DFT results

crystal; space group; functional; energy lowering from the most stable collinear to a non-collinear spin structure [meV per magnetic atom]; noncollinear stabilization energy with the crystal structure held fixed [meV per magnetic atom]; stabilisation energy of non-coplanar magnetic order with respect to the lowest-energy planar or collinear order [meV per magnetic atom]; stabilization energy of the most stable spin configuration found, collinear or not, relative to the trial's own configuration [meV per magnetic atom]; angle between moments on the nearest non-collinearly aligned neighbours [degrees]; m_net per magnetic atom (spins free to rotate) [μB]
Ir₅Mn; C2/m; DFT (r2SCAN); 18.1; 17.4; 0.0; 42.9; 120; 0.00
MnNbSi; P6̄2m; DFT (r2SCAN); 2.3; 3.5; 0.0; 2.3; 120; 0.00